With DFT-r2SCAN, we obtain for Ca5N2Se2 in C2/m (at 300 K) a lattice thermal conductivity (κ_l) along [100] of 2.1 W/m-K, a κ_L,b of 2.2 W/m-K and a κ_L,c of 2.0 W/m-K. With r²SCAN+U, we obtain for monoclinic AgCr3O8 in C2/m, No. 12 (calculated at 300 K) a lattice thermal conductivity (κ_l) along [100] of 2.7 W/m-K, a κ_L,b of 3.8 W/m-K and a κ_L,c of 1.5 W/m-K. Calculations on trigonal AlSiP in P3m1, No. 156 (calculated at 300 K) with DFT-r2SCAN yield a κ_ph of 93 W/m-K, a lattice thermal conductivity κ_pure of isotopically pure material of 94 W/m-K, a lattice thermal conductivity κ_L for 100 nm grains of 32 W/m-K, a phonon thermal diffusivity of 57 mm²/s, a volumetric heat capacity at constant volume of 1.64 MJ/(m³ K) and an anharmonic linewidth/frequency (heat-capacity-weighted, %) of 0.29. Calculations on monoclinic SrMn3(P2O7)2 in P21/c, No. 14 (calculated at 300 K) with r²SCAN+U yield a κ_ph of 2.4 W/m-K, a lattice thermal conductivity κ_pure of isotopically pure material of 2.4 W/m-K, a lattice thermal conductivity κ_L for 100 nm grains of 1.9 W/m-K, a phonon thermal diffusivity of 1.0 mm²/s, a volumetric heat capacity at constant volume of 2.27 MJ/(m³ K) and an anharmonic linewidth/frequency (heat-capacity-weighted, %) of 2.3. With r²SCAN+rVV10, we obtain for monoclinic IrS4 in P21/c, No. 14 (calculated at 600 K) (remark: metallic, and in good metals electrons carry most of the heat; the lattice part leaves out scattering by electrons, so may be too high) a κ_ph of 6.4 W/m-K, a lattice thermal conductivity κ_pure of isotopically pure material of 6.4 W/m-K, a lattice thermal conductivity κ_L for 100 nm grains of 3.9 W/m-K, a phonon thermal diffusivity of 3.0 mm²/s, a volumetric heat capacity at constant volume of 2.14 MJ/(m³ K) and an anharmonic linewidth/frequency (heat-capacity-weighted, %) of 2.9. Calculations on monoclinic TaVO4 in C2/m, No. 12 (calculated at 300 K) with r²SCAN+U yield a κ_ph of 15 W/m-K, a lattice thermal conductivity κ_pure of isotopically pure material of 15 W/m-K, a lattice thermal conductivity κ_L for 100 nm grains of 8.1 W/m-K, a phonon thermal diffusivity of 6.0 mm²/s, a volumetric heat capacity at constant volume of 2.41 MJ/(m³ K) and an anharmonic linewidth/frequency (heat-capacity-weighted, %) of 1.3. With r²SCAN+rVV10, we obtain for tetragonal silver aluminum selenide (AgAlSe2) in P-4m2, No. 115 (calculated at 300 K) a κ_ph of 1.4 W/m-K, a lattice thermal conductivity κ_pure of isotopically pure material of 1.4 W/m-K, a lattice thermal conductivity κ_L for 100 nm grains of 1.2 W/m-K, a phonon thermal diffusivity of 0.88 mm²/s, a volumetric heat capacity at constant volume of 1.58 MJ/(m³ K) and an anharmonic linewidth/frequency (heat-capacity-weighted, %) of 5.9. Calculations on monoclinic YAl7N8 in Cm, No. 8 (calculated at 600 K) with DFT-r2SCAN yield a κ_ph of 18 W/m-K, a lattice thermal conductivity κ_pure of isotopically pure material of 18 W/m-K, a lattice thermal conductivity κ_L for 100 nm grains of 12 W/m-K, a phonon thermal diffusivity of 5.6 mm²/s, a volumetric heat capacity at constant volume of 3.23 MJ/(m³ K) and an anharmonic linewidth/frequency (heat-capacity-weighted, %) of 0.88. Calculations on GaSe2 in P-1 (at 600 K) with r²SCAN+rVV10 yield a κ_ph of 1.8 W/m-K, a lattice thermal conductivity κ_pure of isotopically pure material of 1.8 W/m-K, a lattice thermal conductivity κ_L for 100 nm grains of 1.5 W/m-K, a phonon thermal diffusivity of 1.1 mm²/s, a volumetric heat capacity at constant volume of 1.59 MJ/(m³ K) and an anharmonic linewidth/frequency (heat-capacity-weighted, %) of 3.8. With DFT-r2SCAN, we obtain for orthorhombic AgScZrS4 in Imma, No. 74 (calculated at 300 K) a lattice thermal conductivity (κ_l) along [100] of 2.5 W/m-K, a κ_L,b of 2.2 W/m-K and a κ_L,c of 2.1 W/m-K. With DFT-r2SCAN, we obtain for monoclinic copper aluminate (CuAl2O4) in Cm, No. 8 (calculated at 300 K) a lattice thermal conductivity (κ_l) along [100] of 4.3 W/m-K, a κ_L,b of 4.2 W/m-K and a κ_L,c of 3.9 W/m-K. Calculations on monoclinic lead dioxide (PbO2) in C2/m, No. 12 (calculated at 300 K) with DFT-r2SCAN yield a lattice thermal conductivity (κ_l) along [100] of 6.8 W/m-K, a κ_L,b of 14 W/m-K and a κ_L,c of 5.8 W/m-K.